DFT results

Task: estimate the PBEsol result for polar orthorhombic (Pca21) Hf0.5Zr0.5O2 with Ca on 3.12% of the cation sites and compensating vacancies on 1.56% of the O sites ((001) film at -3% biaxial strain, one quasi-random Zr16Hf15CaO63 cell, single domain, axis 1 the long one and 3 along the polarization as counted from fluorite) (remark: not checked against measurements).
Answer: piezoelectric constant e31 -0.17 C/m², piezoelectric constant e32 -1.84 C/m², piezoelectric constant e15 0.10 C/m² and piezoelectric constant e24 0.89 C/m²

Q: What does r2SCAN give for interstitial carbon at the (101)/[010] symmetric tilt boundary in θ-phase CuAl2 (best interstitial site found, one segregated atom per 0.92 nm² of boundary plane) (remark: not checked against measurements; a lower structure of the clean boundary exists)?
A: The segregation energy from an interstitial site in bulk CuAl2 (negative if bound) is -0.64 eV.

Q: What does r2SCAN on HSE06 geometries give for the N vacancy in h-BN (at the measured lattice, charge 0, spin 1/2, about Cs symmetry, nucleus: N with 3 B at 1.44 to 1.45 Å, 3.12 Å from the atom with the most spin)?
A: The quadrupole coupling eQVzz/h of ¹⁴N is -0.04 MHz and the net spin on the atom (in its Voronoi cell) is 0.018 electrons.

Q: What does PBEsol on HSE06 geometries give for a defect pair of the In vacancy and Hf incorporated on the In sublattice in InGaZnO4 [P2/m] (Ga and Zn ordered in rows, charge -1, spin 1/2, on the In site with 6 O at a mean 2.19 Å and the In site with 6 O at a mean 2.19 Å, about C1 symmetry, nucleus: In with 6 O at 2.14 to 2.22 Å, 5.07 Å from the atom with the most spin) (remark: the isotropic part lacks core polarization)?
A: The isotropic ¹¹⁵In hyperfine coupling a is -5.48 MHz and the axial ¹¹⁵In hyperfine coupling b (A∥ = a + 2b) is 0.22 MHz.

Task: estimate the optB88-vdW//rev-vdW-DF2 result for the dissociation of adsorbed Si3H8 into adsorbed SiH3SiH2 and SiH3 on the Si-terminated C54 TiSi2(111) surface (remark: the same calculation in rev-vdW-DF2 missed its lab check; an earlier saddle may be higher; it probably has a faster way to split).
Answer: activation barrier from the adsorbed reactant 0.31 eV and energy of the transition state relative to the gas-phase reactant -0.39 eV

Task: estimate the r2SCAN+rVV10 result for polar orthorhombic (Pca21) HfO2 with Ce on 3.12% of the cation sites (at zero stress, one Hf31CeO64 SQS realization, spatially uniform switching, roles of polar and spacer layers exchanged).
Answer: mean travel of the anions relative to the cations 0.567 Å and effective charge of an anion over its travel -1.94 e

Task: estimate the optB88-vdW//rev-vdW-DF2 result for the elementary step CCHC(O)CHCC* + * → CCCHCO* + CHC* on Mo(110) (remark: the same calculation in rev-vdW-DF2 missed its lab check).
Answer: activation barrier from the adsorbed reactant 1.12 eV

Task: estimate the PBE0-D3(BJ) result for gaseous BMe3.
Answer: B-C distance (centre to ligand) 1.568 Å, intrinsic atomic orbital charge on the central B 0.41 e and Bader charge on the central B 2.01 e

Q: What does r2SCAN molecular dynamics give for the recoil ejection of SiF from the surface of α-cristobalite SiO2(101) slab bearing 4.9 fluorine atoms per square nanometer (single 24.24 eV recoil event, entire SiF fragment knocked perpendicularly away from the surface, initially held by 3 Si–O bonds with its Si atom 1.45 Å lower than the highest atom, lateral cell area 1.63 nm², 0 K)?
A: The largest displacement in the slab (as the SiF comes clear) is 0.54 Å.

Q: What does binary-encounter-Bethe (BEB) theory on Hartree-Fock orbitals with an ωB97M-V threshold give for gaseous NiF(OH) (name: fluoro(hydroxo)nickel) (remark: not checked against measurements; Hartree-Fock's electronic state may differ from DFT's)?
A: The peak total electron-impact ionization cross section is 5.61 Å² and the electron energy at the peak of the ionization cross section is 115 eV.

Task: estimate the HSE06 ΔSCF on r2SCAN+rVV10 geometries result for an N atom (bonded to 2 C and Si) of gaseous (di-sec-butylamino)silane (SiH3(NsBu2)) (isolated, in vacuum).
Answer: core-level N 1s binding energy (from the vacuum level, calibrated to one measured line) 403.60 eV and core-level N 1s binding-energy shift (relative to N bonded to 3 H in gaseous NH3) -1.92 eV

Q: What does rev-vdW-DF2 give for Ru(CH3CH(CH2)CH3)Cl3(ad) → Ru(CH3C(CH2)CH3)Cl3(ad) + H(ad) (RuAl(100) slab, Al termination) (remark: this method missed its lab check; the barrier may be too low, as DFT didn't follow the whole path)?
A: The activation barrier from the adsorbed reactant is 0.40 eV.

Q: What does r2SCAN+rVV10//rev-vdW-DF2 give for the reaction Al(CH3CH(CH2)CH3)3F* + TiF3* → Al(CH3CH(CH2)CH3)2F* + Ti(CH3CH(CH2)CH3)F3* on Al-terminated γ-TiAl(110) (remark: the same calculation in rev-vdW-DF2 missed its lab check; the energy of spin polarization is rev-vdW-DF2's; the slab's lower magnetic state isn't used)?
A: The activation barrier from the separately adsorbed reactants is 0.25 eV.

Task: estimate the scalar-relativistic LDA result for an isolated neutral Ti–Se atom pair (lowest-energy electronic solution found, vs. two non-interacting atoms) (remark: not checked against measurements).
Answer: interaction energy (0.6 Å apart) 707.0 eV, interaction energy (0.7 Å apart) 428.9 eV, interaction energy (0.8 Å apart) 271.4 eV, interaction energy (0.9 Å apart) 172.6 eV, interaction energy (1 Å apart) 109.3 eV and interaction energy (1.1 Å apart) 68.61 eV

Task: estimate the CCSD(T)//ωB97X-D3(BJ) result for Cl⁺ fragment ion production via e⁻ + GaCl2(OH2) → GaCl(OH2) + Cl⁺ + 2e⁻ in the gas phase (remark: not checked against measurements).
Answer: thermochemical threshold energy at 0 K 15.17 eV

Task: estimate the r2SCAN+rVV10//rev-vdW-DF2 result for the elementary step SiICH2CHCH2* → CH2CHCH2* + SiI* on Ni-terminated δ-phase Ni2Si(100) (b < a < c setting) (remark: not checked against measurements; a bond is so stretched that an adsorbate may be little more than its pieces).
Answer: reaction energy (each species adsorbed separately) 0.13 eV